DFT results

- amorphous InGaZnO_x (In/Ga/Zn molar ratio 4/2/3), random O atom, no defects: r2SCAN with a full core hole (remark: such values missed their lab check; a learned potential made the glass) 48-site average of the O K-shell photoabsorption threshold Eth (0.25 Mb crossing, 1 eV smearing, calibrated to the experimental ZnO peak position) 531.90 eV, O K-edge onset (σ = 0.25 Mb, 1 eV broadening, calibrated to expt. ZnO peak, min. of 48 sites) 531.11 eV, maximum O K-edge absorption onset over 48 sites (cross-section threshold 0.25 Mb, 1 eV broadening, calibrated to the measured ZnO peak) 532.92 eV, standard deviation (1σ) of the O K-edge absorption onset over 48 sites 0.48 eV, O K-edge XANES onset at 0.25 Mb (mean of the 4 sites with 2 In and 1 Ga nearest neighbours, broadened by 1 eV, energy scale aligned to the measured ZnO peak) 531.79 eV
- a-GaZnO (Ga:Zn = 1:1), Zn atom (neighbours O at 1.93, 1.99 and 2.00 Å; H at 1.70 Å; nearest metal Zn at 2.80 Å; 1.7 Å from the defect) at an O vacancy holding one H (charge 0; as H on metal; the missing O was bonded to 1 Ga and 2 Zn; nearest metals Zn at 1.6 Å, Ga at 1.9 Å, Zn at 1.9 Å, Ga at 3.3 Å and Ga at 3.4 Å): HSE06 on r2SCAN geometries (remark: a learned potential made the glass; this form is never the stable one in HSE06) local s spin magnetization inside the PAW sphere 0.010 electrons, p spin population ρp inside the atom's PAW sphere 0.013 electrons, d-projected spin population within the atomic PAW sphere 0.005 electrons
- C-type Y2O3, ruthenium hopping between interstitial positions, path: the lowest for long-range travel, charge +2: HSE06 (remark: a change of spin could lower the barrier; not checked against measurements) barrier height for migration 3.16 eV, volume of migration, defined as +∂Em/∂p 2.9 Å³
- a-InGaO (In:Ga = 1:5), O atom (bonded to 1 In and 2 Ga; 2.78 Å from the defect) at an O vacancy (charge +2; the missing O was bonded to 3 Ga; nearest metals Ga at 1.7 Å, Ga at 2.1 Å, Ga at 2.2 Å, Ga at 2.5 Å and Ga at 3.3 Å): HSE06 on r2SCAN geometries (remark: such values missed their lab check; a learned potential made the glass) ¹⁷O quadrupolar coupling constant C_Q 5.48 MHz
- reaction Ru(CH3CH(CH2)CH3)Cl(CO)3* → Ru(CH3C(CH2)CH3)Cl(CO)3* + H* on Al/Ru-terminated RuAl(110): harmonic transition-state theory on RPBE//rev-vdW-DF2 (remark: a ligand is bound by another atom than usual) log₁₀ of the forward rate constant kf (s⁻¹) at 200 °C -3.2, log₁₀ of the forward rate constant kf (s⁻¹) at 300 °C -0.5, log₁₀ of the forward rate constant kf (s⁻¹) at 400 °C 1.5, base-10 logarithm of the per-site reverse rate constant in s⁻¹ at 300 °C and unit coverages -4.4
- amorphous Ga2O3, O atom (bonded to 3 Ga; 1.54 Å from the defect) at interstitial H (charge +1; as a hydroxyl; nearest metals Ga at 2.3 Å, Ga at 2.4 Å, Ga at 2.4 Å, Ga at 2.5 Å and Ga at 2.9 Å): LAK on r2SCAN geometries (remark: such values missed their lab check; a learned potential made the glass) ¹⁷O quadrupolar coupling constant C_Q 3.02 MHz
- initially bare GaN(10-10), after replacing 2.0 N per nm² by 3 Br each, 0.99 nm² surface cell: HSE06//r2SCAN+rVV10 E_vac(modified) − E_vac(unmodified), each relative to the potential deep in the slab 1.37 eV
- Nb(110) with a terrace F density of 3.3 per nm², etch step *NbF + *F → NbF2(g) (the Nb is an adatom, and takes F from the terrace), 1.23 nm² surface cell: RPBE//r2SCAN+rVV10 (remark: not checked against measurements) reaction energy with the adsorbed products as the final state -0.49 eV
- cubic zinc blende Al0.67Sc0.33N with P replacing 2.08% of the anions, zero stress, one Al32Sc16PN47 special quasirandom structure (SQS): LDA (remark: not checked against measurements) relative energy with respect to the wurtzite phase 105.1 meV per formula unit
- the reaction Ir(acac)3* → Ir(CH3C(O)CC(CH3)O)(acac)2* + H* on Ir(211) precovered with 2.2 B per nm², 1.82 nm² cell, acac: acetylacetonate: optB88-vdW//rev-vdW-DF2 (remark: the same calculation in rev-vdW-DF2 missed its lab check on clean surfaces' barriers; the clean surface was searched harder than the layer) transition-state energy relative to that on the clean surface, both referenced to the gas phase 0.61 eV
- amorphous In-Ga-Zn oxide (In:Ga:Zn = 1:2:1), O atom (of those within 4 Å) whose 1s level changes most at an O vacancy (charge +2): LAK with a full core hole on r2SCAN geometries (remark: such values missed their lab check; a learned potential made the glass; some sites aren't minima in HSE06; some sites include a lasting rearrangement of the glass) shift in the centre of gravity of the O K-edge absorption with respect to the same atom in the absence of the defect, mean across 34 sites -0.14 eV, shift in the centre of gravity of the O K-edge absorption with respect to the same atom in the absence of the defect, minimum across 34 sites -0.65 eV, highest value over 34 sites of the oxygen K-edge X-ray absorption centroid shift, referenced to the same atom without the defect 0.82 eV, O K-edge XAS centroid shift std. dev. (1σ, 34 sites) 0.30 eV, O K-edge XAS center-of-mass shift vs. the same atom with no defect (avg. of the 6 sites with 2 O–Ga and 1 O–Zn bonds) -0.09 eV, O K-edge XAS center-of-mass shift vs. the same atom with no defect (avg. of the 3 sites with 2 O–Ga and 2 O–Zn bonds) -0.40 eV
- 4H-SiC, defect pair of a carbon vacancy and interstitial hydrogen, h configuration on the C sublattice, M(q = +3) = 0 μ_B, M(q = +2) = 1 μ_B, with the q = +3 state metastable: HISS (remark: one charge is never the lowest (negative U); this method missed its lab check) (2+/3+) charge transition level above the VBM 1.18 eV, (2+/3+) charge transition level below the CBM 2.50 eV
- amorphous SiO2 with 4.1 OH per nm², band of the bend of CH bonded to two C and Hf (mixed with the C-C stretch of CH bonded to two C and Hf; the 4th highest in wavenumber of 6 such; 2 modes per cell) at the reacting site before the step O-H* + (O)2Hf(C5H5)(NMe2)* → (O)3Hf(C5H5)* + HNMe2 (earlier: HfCp(NMe2)3 binds at O-H and loses NMe2 as HNMe2, then the grafted group loses NMe2 as HNMe2 to another O-H), 1.5 nm² cell: r2SCAN+rVV10 (remark: such values missed their lab check in r2SCAN+rVV10; one small patch, and a learned potential made the glass) harmonic vibrational frequency of the band's lowest mode 1029 cm^-1, harmonic frequency ω of the band's highest-frequency mode 1036 cm^-1, harmonic frequency (E ⊥ surface) 1030 cm^-1, infrared absorption wavenumber (harmonic approx., in-plane field) 1035 cm^-1
- Al/Cu-terminated η2-CuAl(001) slab (axes b < c < a) with adsorbed CH3O, surface cell area 1.23 nm²: r2SCAN+rVV10//rev-vdW-DF2 (remark: not checked against measurements) mean formation energy per adsorbate at 0.8 per nm², referenced to CH4(g), H2O(g) and H2(g) -0.27 eV
- an intermediate of the gas-phase ligand exchange TiI4 + Ga(CH3)3 → Ti(CH3)I3 + Ga(CH3)2I, singlet, with both the old and the new bonds: ωB97X-D3(BJ) Ti–I distance (bond broken in the reaction) 2.73 Å, Mayer bond index of the Ti-I bond that the reaction cleaves 0.84, Ga–C distance (bond broken in the reaction) 2.08 Å, Mayer bond index of the Ga-C bond that the reaction cleaves 0.63, r(Ti–C) for the bond made in the reaction 2.42 Å, Ti-C MBO (bond formed on reaction) 0.55
- bare (111)-oriented copper surface, O atom (bonded to C; O-C 1.17 Å; one of 6 alike) of intact adsorbed Co2(CO)8, adsorption density 1.14 nm⁻²: PBEsol ΔSCF on r2SCAN+rVV10 geometries (remark: not checked against measurements; at best metastable, as a reacted form is lower) core-level O 1s binding-energy shift (relative to O bonded to C in gaseous Co2(CO)8, a weighted mean over 7 such atoms, after adding the adsorbate-free surface's work function) -3.11 eV